{"formula": "tetragonal ordered MgSn0.5Si0.5P2", "sg": "I-4, #82", "case": "Sb replacing Sn (Sb_{Sn})", "xc": "DD-RSH-CAM", "transition level above valence band (+1/0) [eV]": 1.98, "transition level below conduction band (+1/0) [eV]": 0.52, "transition level above valence band (0/-1) [eV]": 2.30, "transition level below conduction band (0/-1) [eV]": 0.20}
{"formula": "hexagonal MgNH (magnesium imide)", "sg": "P6/m, #175", "case": "Mg self-interstitial (Mg_{i})", "xc": "HSE06", "transition level above valence band (+2/+1) [eV]": 2.13, "transition level below conduction band (+2/+1) [eV]": 1.38, "transition level above valence band (+1/0) [eV]": 2.25, "transition level below conduction band (+1/0) [eV]": 1.26}
{"formula": "corundum (aluminium oxide)", "case": "C–Ti defect pair (C_{Al}–Ti_{Al})", "xc": "HSE06", "remark": "C_Al–Ti_Al(-1) has rearranged away from the named sites; C_Al–Ti_Al(-3) has rearranged away from the named sites", "transition level above valence band (-1/-3) [eV]": 5.98, "transition level below conduction band (-1/-3) [eV]": 2.12}
{"formula": "hexagonal calcium silver phosphide (CaAgP)", "sg": "P-62m, #189", "case": "Ca vacancy (V_{Ca})", "xc": "HSE06", "transition level above valence band (0/-1) [eV]": 0.02, "transition level below conduction band (0/-1) [eV]": 0.13, "transition level above valence band (-1/-2) [eV]": 0.09, "transition level below conduction band (-1/-2) [eV]": 0.06}
{"formula": "orthorhombic HfO2 (hafnium dioxide)", "sg": "Pca21, #29", "case": "Mg–Ta defect pair (Mg_{Hf}–Ta_{Hf})", "xc": "r2SCAN", "remark": "some electrons of Mg_Hf–Ta_Hf(-5) may be the host's own; Mg_Hf–Ta_Hf(-5) may not be converged; some electrons of Mg_Hf–Ta_Hf(-6) may be the host's own; Mg_Hf–Ta_Hf(-6) may not be converged", "transition level above valence band (-5/-6) [eV]": 5.08}
{"formula": "monoclinic calcium indium fluoride (CaIn2F8)", "sg": "C2/m, #12", "case": "interstitial H (H_{i})", "xc": "r2SCAN with HSE06 band edges", "transition level above valence band (+1/0) [eV]": 5.40, "transition level below conduction band (+1/0) [eV]": 1.50}
{"formula": "ZnSeO3", "sg": "Pnma", "case": "S on O's site, site 8d at 0.19 0.08 0.37", "xc": "r2SCAN with HSE06 band edges", "remark": "further charges may be stable", "transition level above valence band (+4/+3) [eV]": 0.40, "transition level below conduction band (+4/+3) [eV]": 4.78, "transition level above valence band (+3/+2) [eV]": 0.70, "transition level below conduction band (+3/+2) [eV]": 4.48, "transition level above valence band (+2/0) [eV]": 1.27, "transition level below conduction band (+2/0) [eV]": 3.91}
{"formula": "low clinoenstatite magnesium metasilicate", "case": "Al replacing Si (Al_{Si}), 4e Wyckoff site, (x, y, z) = (0.05, 0.16, 0.82)", "xc": "r2SCAN with HSE06 band edges", "transition level above valence band (0/-1) [eV]": 1.51, "transition level below conduction band (0/-1) [eV]": 5.22}
{"formula": "β-zinc diphosphate", "sg": "C2/m, #12", "case": "O vacancy (V_{O}), 8j site at (0.22, 0.15, 0.22)", "xc": "r2SCAN with HSE06 band edges", "remark": "further charges may be stable", "transition level above valence band (+2/0) [eV]": 2.97, "transition level below conduction band (+2/0) [eV]": 2.97}
{"formula": "tetragonal Ag4SiO4 (silver orthosilicate)", "sg": "P42/n, #86", "case": "Sr replacing Ag (Sr_{Ag})", "xc": "r2SCAN with HSE06 band edges", "remark": "further charges may be stable", "transition level above valence band (+1/-1) [eV]": 1.68, "transition level below conduction band (+1/-1) [eV]": 0.17}
{"formula": "alpha-gallia", "sg": "R-3c, #167", "case": "Si replacing Ga (Si_{Ga})", "xc": "HSE06", "remark": "further charges may be stable", "transition level above valence band (+1/0) [eV]": 4.60, "transition level below conduction band (+1/0) [eV]": 0.02, "measured": "Ga2O3 (β, C2/m): defect level below the conduction band 30 meV (for Si, shallow donor, temperature-dependent Hall effect)"}
{"formula": "α-CaAlF5", "sg": "C2/c", "case": "O on F's site, site 4e at 0 0.06 0.25", "xc": "r2SCAN with HSE06 band edges", "transition level above valence band (+1/0) [eV]": 1.18, "transition level below conduction band (+1/0) [eV]": 8.45, "transition level above valence band (0/-1) [eV]": 4.08, "transition level below conduction band (0/-1) [eV]": 5.55}